First-principles data

luzonite Ga0.75Al0.25As, tantalum at the gallium position, an ordered alloy by HSE06 => distance from the Ta atom to its nearest neighbour, As (charge +2) 2.49 Å, displacement of the Ta atom from the lattice site (charge +2) 0.02 Å, distance from the Ta atom to its nearest neighbour, As (charge +1) 2.50 Å, displacement of the Ta atom from the lattice site (charge +1) 0.02 Å, distance from the Ta atom to its nearest neighbour, As (charge 0) 2.52 Å, displacement of the Ta atom from the lattice site (charge 0) 0.01 Å